Computed values

hcp iridium (P6_3/mmc, #194), (0001)-plane biaxial strain: -2% by GFN1-xTB (tight binding) => energy relative to the unstrained structure 16.45 meV/atom, average in-plane normal stress (+ tensile, − compressive) -9.594 GPa
ordered LiCl0.5Br0.5 (P3m1, #156), (0001) biaxial strain, ε∥ = +2%, ε⊥ = 0 by DFT-r2SCAN => energy relative to the unstrained structure 2.896 meV/atom, average in-plane normal stress (+ tensile, − compressive) 0.975 GPa
ClPZn2 (P3m1, #156), (0001)-plane biaxial strain: +3% by r²SCAN+D3(BJ) => energy relative to the unstrained structure 16.71 meV/atom, average in-plane normal stress (+ tensile, − compressive) 3.995 GPa
1T-SnSe2 (P-3m1), +2.25% uniaxial strain along [11-20] by r²SCAN+rVV10 => energy relative to the unstrained structure 3.795 meV/atom, uniaxial tensile stress (negative in compression) 2.051 GPa
strontium titanate (P6_3/mmc, #194), (0001) biaxial strain, ε∥ = +3.6%, ε⊥ = 0 by CHGNet 0.3.0 (machine-learned potential) => energy relative to the unstrained structure 30.33 meV/atom, average in-plane normal stress (+ tensile, − compressive) 9.990 GPa
Sr2PbSnO6 (C2/m), +1.5% biaxial strain in the (001) plane by optB88-vdW => energy relative to the unstrained structure 3.330 meV/atom, average in-plane normal stress (+ tensile, − compressive) 2.631 GPa
Ge2Si3Sn (P3m1, #156), (0001) biaxial strain, ε∥ = +3.6%, ε⊥ = 0 by DFT (LDA) => energy relative to the unstrained structure 31.74 meV/atom, average in-plane normal stress (+ tensile, − compressive) 5.766 GPa
HfN4Ti2Zr (Cm, #8), +1.5% [010] uniaxial strain by PET-MAD-S 1.6 (machine-learned potential) => energy relative to the unstrained structure 2.220 meV/atom, uniaxial tensile stress (negative in compression) 4.489 GPa